DFT results

formula  symmetry  system  functional  remark  result  observed
BaSrTi2O6  R3m  P substituting for O (5-fold site), 1 in 18  SevenNet-0 (machine-learned potential)  -  substitution energy 6.4 eV  -
Cu2O  No. 224  (111) face, 7.3 Å film  DFT (PBEsol)  -  mean distance to the nearest neighbour 1.830 Å; distance between the film's outermost nuclei 6.173 Å; shortest distance between two atoms 1.813 Å  -
W3Se5S  -  nanosheet  BLYP  doubtful  ionization energy 4.8 eV  -
MgLiN  No. 62  neutral Li vacancy, 24-atom cell, from the pure elements  MACE-MPA-0 (machine-learned potential)  -  formation energy 1.3 eV  -
NiPtSi2  No. 31  (100) face, 7.0 Å film  r²SCAN+rVV10  -  work function 5.0 eV  -
BiAuAg4  No. 5  -  DFT (PBE)  -  density of states within about 0.4 eV of the Fermi level 0.316 states/eV per atom; energy of mixing from Au5Bi and Ag5Bi in the R32 structure -22.42 meV/atom  -
Al2Ga2N3P  No. 156  neutral N-on-P antisite, 32-atom cell, from the pure elements  DFT (PBE)  doubtful: it includes the strain energy of another functional's geometry  formation energy -2.4 eV  -
ZrTiSi2  Pmn21  Hf substituting for Zr, 25% Hf  rSCAN  -  density of states within about 0.4 eV of the Fermi level 0.336 states/eV per atom  -
HfSnO3  No. 148  nanosheet, 1 layer  DFT-LDA  -  electron affinity 2.3 eV  -
Mn3Sn  P63/mmc  (0001) surface, 8.5 Å film  DFT (PBE)  doubtful: it includes the strain energy of another functional's geometry  surface energy 1.5 J/m2  -
ZrSiO4  -  thin film exposing the (001) face, about 13 Å thick, with Se for the outermost O  DFT (PBEsol)  -  calculated band gap 0.4 eV  -
Cd4YSbS4  No. 123  -  MACE-MPA-0 (machine-learned potential)  -  bulk modulus 45 GPa  -
SiO2  P21  (100) surface, 13.0 Å film  r2SCAN meta-GGA  -  mean distance to the nearest neighbour 1.590 Å; distance between the film's outermost nuclei 10.77 Å; shortest distance between two atoms 1.529 Å  -
ε-FeSi-type NiSi  -  (001) face, 8.9 Å film  DFT (PBEsol)  -  surface energy 1.1 J/m2  -
ScAlIn2N4  P2/m  Sn substituting for In (site 2 of 2), under -1% of biaxial strain in the (001) plane (on the ordered crystal's own axes), 1 in 8  SevenNet-0 (machine-learned potential)  -  substitution energy 0.7 eV  -
MnP-type PdGe  -  (010) face, 5.3 Å film  SevenNet-l3i5 (machine-learned potential)  -  surface energy 0.8 J/m2  -
Mn5CaS6  No. 12  (100) face, 5.5 Å film  DFT (PBE)  not the ground state  surface energy 0.7 J/m2  -
As  No. 64  nanosheet, 3 layers  r²SCAN+D3(BJ)  -  ionization energy 4.5 eV  -
rhombohedral perovskite NbKO3  -  Ta at the Nb position, 1 in 7  DFT (PBE)  -  lattice constant a 5.730 Å; lattice constant c 7.048 Å; mean distance from the doped site to its 3 nearest neighbours 1.921 Å; change in volume per atom -0.348 %  -
AlInAsSb  No. 156  -  r2SCAN meta-GGA  -  volume 29 Å³/atom  -
AgAu4  No. 166  -  PBE+D4  doubtful: it includes the strain energy of another functional's geometry  formation energy 0.0 eV/atom  -
Al3GaIn2N6  No. 8  O at the N position (next to 3 Al and 1 In), 1 in 18  DFT (PBEsol)  -  substitution energy -1.4 eV  -
AlN  -  nanosheet  r2SCAN meta-GGA  -  ionization energy 5.6 eV  -
bcc Fe  No. 229  (001) face, 7.0 Å film  SevenNet-l3i5 (machine-learned potential)  -  surface energy 2.4 J/m2  Fe (δ, Im-3m): mean surface energy = 2.22 J/m² (high temperature, printed temperature unit doubtful)